Calculated properties

Within r2SCAN+rVV10, the reaction [C4H9S]* + HfCl4 → Cl* + [C4H9S]HfCl3* at a full inhibitor layer of butanethiol (bound by BuSH → C4H9S* + ½ H2; 5.9 per nm²), less one molecule per cell, on bare molybdenum(110) (1.54 nm² cell) is found to have a QTAIM charge of the reacting Mo atom at the transition state of -0.07 e, a QTAIM charge of the reacting S atom at the transition state of -0.77 e, a QTAIM charge of the reacting Hf atom at the transition state of 1.83 e and a QTAIM charge of the reacting Cl atom at the transition state of -0.68 e.